| compound | space group | case | functional | remark | result |
|---|---|---|---|---|---|
| bixbyite In$_2$O$_3$ | Ia$\bar{3}$ | Zr$_{\mathrm{In}}$-O$_{\mathrm{i}}$ complex, charge -1, C1 symmetry, local vibrational mode: the highest of 5 | r2SCAN | - | mode KE fraction on one nearby O 0.02; angle of the mode eigenvector to a ⟨111⟩ axis at the defect's oxygen atom 17 degrees |
| cubic HfN | Fm$\bar{3}$m | Mg diffusion by exchange with a vacancy, substituting for Hf, as a complex with a vacant Hf site | optB86b-vdW on r2SCAN geometries | the same calculation in r2SCAN missed its lab check | Q at fixed vacancy concentration 4.42 eV |
| Nb | - | point defect Fe$_{\mathrm{Nb}}$ | r2SCAN | the same calculation in PBEsol missed its lab check | defect relaxation volume -6.8 Å^3; strain derivative of the formation energy under tensile biaxial strain in the (110) plane 34 meV/%; strain derivative of the defect formation energy under uniaxial tension along [100] 22 meV/% |
| iPrOH adsorbed on bare β-Si3N4(0001) | - | intact molecule, surface coverage 0.67 nm^-2 | r2SCAN+rVV10 | the surface is metastable, as it has a lower form; at best metastable, as a reacted form is lower in r2SCAN+rVV10 | shortest bond length between an H atom of the adsorbate and an Si atom of the surface 1.90 Å; shortest H···N hydrogen-bond distance (adsorbate O-H donor) 1.90 Å; largest adsorption-induced change in C-H bond length 0.038 Å; largest adsorption-induced change in C-O bond length -0.021 Å; largest adsorption-induced change in C-C bond length 0.020 Å |
| Si(100)-(2×1):H with one H bonded to each Si of every dimer | - | band of the Si-H stretch of SiH bonded to three Si (2 modes per cell) at the reacting site after the step Si-H* + CoCp2 → Si-C5H5* + CoH(C5H5), computational cell 1.2 nm² in area | rev-vdW-DF2 | the product may have lower forms | mean harmonic wavenumber weighted by IR intensity 2113 cm^-1 |
| monoclinic HfO$_2$ | P2$_1$/c | W$_{\mathrm{Hf}}$-V$_{\mathrm{Hf}}$ complex, M$_{tot}$ = 2 μ_B at q = +2, M$_{tot}$ = 1 μ_B at q = +1 | HSE06 | the same atoms are lower as another defect; the pair isn't bound at some charges | generalized coordinate change ΔQ, charge states +2/+1 3.80 amu^½ Å; maximum atomic displacement between charge states +2 and +1 0.29 Å |
| diamond (C) | - | Mg$_{\mathrm{C}}$-Si$_{\mathrm{C}}$ complex, +1 charge state, S = 1/2, symmetry close to Cs | r2SCAN on HSE06 geometries | probably depends on the cell's size | total spin population on the C atoms 0.98 electrons; total spin population on the Mg atoms 0.02 electrons; total spin population on the Si atoms 0.00 electrons |
| amorphous In-Ga-Zn oxide (In:Ga:Zn = 1:2:1) | - | O atom (bonded to 1 In and 2 Ga at 1.85 to 2.16 Å), defect-free, quenched sample 7 | HSE06 on r2SCAN geometries | such values missed their lab check; a learned potential made the glass | ¹⁷O quadrupolar coupling constant C_Q 5.97 MHz |
| gaseous Ni(OH)(iPr-amd) | - | name: (N,N'-diisopropylacetamidinato)(hydroxo)nickel | G0W0@ωB97X-D3(BJ)//ωB97X-D3(BJ) | not checked against measurements | E$_B$ of occupied level 1 (numbered from the HOMO, degenerate levels grouped) 7.8 eV; E$_B$ of occupied level 2 (numbered from the HOMO, degenerate levels grouped) 8.9 eV; E$_B$ of occupied level 3 (numbered from the HOMO, degenerate levels grouped) 9.9 eV; E$_B$ of occupied level 4 (numbered from the HOMO, degenerate levels grouped) 10.0 eV; E$_B$ of occupied level 5 (numbered from the HOMO, degenerate levels grouped) 10.0 eV; E$_B$ of occupied level 6 (numbered from the HOMO, degenerate levels grouped) 10.1 eV |
| bond scission in a free ScCl$_2$(NiPr$_2$) molecule to form ScCl$_2$ and NiPr$_2$ | - | - | PBE0-D3(BJ)//ωB97X-D3(BJ) | not checked against measurements | bond cleavage energy at 0 K 4.01 eV |
| gaseous CoCp(CO)(PH3) | - | name: carbonyl(cyclopentadienyl)(phosphine)cobalt | G0W0@ωB97X-D3(BJ)//ωB97X-D3(BJ) | not checked against measurements | E$_B$ of occupied level 7 (numbered from the HOMO, degenerate levels grouped) 11.4 eV; E$_B$ of occupied level 8 (numbered from the HOMO, degenerate levels grouped) 13.0 eV; E$_B$ of occupied level 9 (numbered from the HOMO, degenerate levels grouped) 13.8 eV; E$_B$ of occupied level 10 (numbered from the HOMO, degenerate levels grouped) 14.0 eV; E$_B$ of occupied level 11 (numbered from the HOMO, degenerate levels grouped) 14.1 eV; E$_B$ of occupied level 12 (numbered from the HOMO, degenerate levels grouped) 14.8 eV |
| alpha-Al2O3 | R-3c | C on O's site next to Zn on Al's site, charge +1 | r2SCAN | such values missed their lab check | O 1s binding energy shift relative to defect-free bulk in the initial-state approximation (single atom 1.9 Å from the defect centre) 1.87 eV; O 1s binding energy shift relative to defect-free bulk in the initial-state approximation (single atom 2.3 Å from the defect centre) 2.32 eV; O 1s binding energy shift relative to defect-free bulk in the initial-state approximation (single atom 2.4 Å from the defect centre) -0.32 eV; O 1s binding energy shift relative to defect-free bulk in the initial-state approximation (single atom 2.5 Å from the defect centre) 0.11 eV; initial-state O 1s core-level binding-energy shift relative to the perfect crystal (single atom 2.8 Å from the defect center, lower value of the 2 inequivalent sites at that distance) 0.20 eV; initial-state O 1s core-level shift (CLS, binding-energy scale) from pristine bulk for one atom in the shell 2.8 Å from the defect center, higher in value of the shell's 2 site classes 0.79 eV |
| silanol-terminated α-quartz SiO$_2$(0001) slab (geminal SiOH: 9.7 nm⁻²) | - | adsorbed product of the step O-H* + SiH3(NiPr2) → O-SiH3* + HNiPr2, θ = 0.70 nm⁻² | r2SCAN on r2SCAN+rVV10 geometries | the product may have lower forms | adsorbate-induced vacuum level shift relative to the adsorbate-free surface -0.13 eV |
| amorphous oxide with a metal composition of In:Ga:Zn = 3:2:1 | - | O atom (neighbours Ga at 1.88 Å (which has 4 O), Ga at 2.01 Å (5 O), In at 2.13 Å (5 O), In at 2.45 Å (5 O); 3.39 Å from the defect) at an O vacancy (charge 0; the missing O was bonded to 1 In, 1 Ga and 2 Zn; nearest metals In at 1.7 Å, Zn at 1.9 Å, Zn at 2.2 Å, Ga at 2.6 Å and In at 3.6 Å) | LAK on r2SCAN geometries | such values missed their lab check; a learned potential made the glass; includes a lasting rearrangement of the glass; the sign means little, as η is near 1 | ¹⁷O quadrupolar coupling constant C_Q 2.68 MHz; EFG tensor asymmetry 0.87 |
| PH$_3$ on Ge(111) terminated by one H atom per surface Ge atom | - | intact molecule, surface coverage 0.80 nm^-2 | r2SCAN+rVV10 | - | net Bader charge of the adsorbate 0.00 e; shift in the local vacuum level above the surface upon adsorption -0.11 eV |
| amorphous indium-gallium oxide (1:5 In:Ga) | - | Ga atom (bonded to 4 O at 1.81 to 1.91 Å), quenched structure 6, no defects | r2SCAN | such values missed their lab check; a learned potential made the glass | C_Q(⁷¹Ga) 26.7 MHz; EFG tensor asymmetry 0.28 |